* low quartz (SiO2), complex formed by Si-site Zr and a Li interstitial, in the q = +1 charge state: r²SCAN Si Bader charge (one atom, 3.8 Å from the defect center) 3.22 e, Si Bader charge (one atom, 4.0 Å from the defect center) 3.22 e, average Bader charge of 2 Si atoms 4.1 Å from the defect center 3.23 e, O Bader charge (one atom, 4.2 Å from the defect center) -1.62 e, O Bader charge (one atom, 5.1 Å from the defect center) -1.61 e
* Si(100)-(2×1) with the dangling bond of every dimer atom saturated by one F, surface Si atom (bonded to F and 3 Si, and to N of the adsorbate; 1.3 Å below the adsorbate-free surface's top heavy atom) beside intact adsorbed N2H4, 0.85 nm⁻² coverage: r2SCAN on r2SCAN+rVV10 geometries Bader charge on Si in the ground state 1.29 e, atoms-in-molecules (AIM) charge on Si with the core vacancy present and its charge counted 0.12 e